DFT results

With a learned potential, on a structure that it relaxed and DFT didn't, we obtain for TaIr6Ga intermetallic (Fm-3m, cubic) (partner: Cu(001), face: (1 0 0)) a Wad on Cu(001) (MLIP energies and geometry, not DFT-relaxed) of 4.11 J m⁻². With a learned potential, on a structure that it relaxed and DFT didn't, we obtain for Ru2VGe (ruthenium vanadium germanide) (Fm-3m, cubic) (partner: Cu(001), face: (1 0 0)) a Wad on Cu(001) (MLIP energies and geometry, not DFT-relaxed) of 3.68 J m⁻² and a ratio of work of adhesion to work of cohesion for the interface with Cu(001) (relaxed and evaluated with a machine-learning interatomic potential, without DFT relaxation) of 0.97.